First-principles data

HISS run on substitutional fluorine impurity (F_O) in an amorphous oxide of In and Zn in the atomic ratio 1:1, at an O site originally bonded to In at 2.08 Å, In at 2.09 Å, In at 2.26 Å, In at 2.33 Å (remark: a learned potential made the glass; not checked against measurements; one site in one model) finished: reaction energy of filling the O vacancy (negative if favourable) (from ½F2, charge +2 when empty and +1 when filled, Fermi level at the conduction band minimum) = -4.84 eV